Simulation summary

We ran r²SCAN on SrGe2 [Pnma] and found that its bulk modulus B0 is 36 GPa.